Computed values

1. vapor-phase ligand metathesis of SiH$_{2}$ClCH$_{3}$ with SiH$_{4}$ giving SiH$_{3}$Cl and SiH$_{3}$CH$_{3}$: ωB97X-D3(BJ) S(products) − S(reactants) at 298 K and 1 bar 3.7 J/(mol K), zero-point vibrational energy contribution to the heat of reaction 1.8 kJ mol⁻¹
2. gas-phase reaction SnClI$_{3}$ + HI → SnI$_{4}$ + HCl: ωB97X-D3(BJ) S(products) − S(reactants) at 298 K and 1 bar -18.3 J/(mol K), zero-point vibrational energy contribution to the heat of reaction 2.1 kJ mol⁻¹
3. the gas-phase oxidative addition Rh(MeCp) + CH3CH2I → Rh(C2H5)(MeCp)I: ωB97X-D3(BJ) S(products) − S(reactants) at 298 K and 1 bar -201.8 J/(mol K), zero-point vibrational energy contribution to the heat of reaction 5.5 kJ mol⁻¹
4. gas-phase metathesis HfF$_{4}$ + Al(N(CH$_{3}$)$_{2}$)3 → Hf(N(CH$_{3}$)$_{2}$)F$_{3}$ + Al(N(CH$_{3}$)$_{2}$)2F: ωB97X-D3(BJ) S(products) − S(reactants) at 298 K and 1 bar 42.2 J/(mol K), zero-point vibrational energy contribution to the heat of reaction -0.6 kJ mol⁻¹